Computed values

Within DFT-r2SCAN, the (0001) surface of CoNi2 [P-3m1] is found to have a r²SCAN adsorption energy E_ads of molecularly adsorbed H2S of -0.48 eV.

Within DFT-r2SCAN, NiP (001) [Pbca, No. 61] is found to have a r²SCAN adsorption energy E_ads of molecularly adsorbed H2S of -0.42 eV.

Nb3Pd7Te2 (001) [Immm, No. 71] was studied in DFT-r2SCAN, where its r²SCAN adsorption energy E_ads of molecularly adsorbed H2S equals -0.10 eV.